formula; system; theory; remark; Φ_n (P pointing toward the interface) [eV]
shorted metal-ferroelectric-metal structure of Pca2_1 Hf0.5Zr0.5O2(001) with Ti-terminated TiN(111) as top and bottom electrodes; 8 cation planes thick, ordered alloy, rock-salt TiN strained to the film, abrupt single-domain model, polarization relative to cubic fluorite, 1/2 O removed per outermost cation at the top interface, polarized away from the top interface; PBEsol with a finer k-mesh on r2SCAN+rVV10 geometries; "the same calculation in HSE06 missed its lab check; the film became distorted at an interface"; 0.33